Calculated properties

the reaction AlCpI* → Al(Cp)* + I* on Al/Rh-terminated RhAl(110) by rev-vdW-DF2 (remark: this method missed its lab check; the barrier may be far too high, as the path may not begin at the reactant's lowest pose) => intrinsic activation energy of the surface step, from the adsorbed reactant 0.50 eV
the reaction CCHCHCC* → CHCC* + CHC* on Ru(10-15) by optB88-vdW//rev-vdW-DF2 (remark: the same calculation in rev-vdW-DF2 missed its lab check) => intrinsic activation energy of the surface step, from the adsorbed reactant 1.07 eV